DFT results

Q: What does HISS give for the (101) surface of Ti5AlSb2 (I4/mcm) (6.9 Å film)?
A: The density of states within about 0.2 eV of the Fermi energy is 0.460 states/eV per atom.

Task: estimate the HSE06 hybrid DFT result for a film with its surfaces parallel to the (010) planes of Pd3La3Ge (around 9 Å in thickness, indices relative to the ordered structure's axes).
Answer: density of states within about 0.2 eV of the Fermi energy 0.548 states/eV per atom

Task: estimate the DFT (PBEsol) result for the (110) surface plane of AlTi4Sb (C2/m) (film 10.2 angstroms in thickness).
Answer: density of states within about 0.2 eV of the Fermi energy 1.320 states/eV per atom

Task: estimate the HSE12s result for the (10-10) surface plane of Ag6LaBa2 (P6/mmm) (film 7.2 angstroms in thickness) (remark: doubtful).
Answer: density of states within about 0.2 eV of the Fermi energy 0.622 states/eV per atom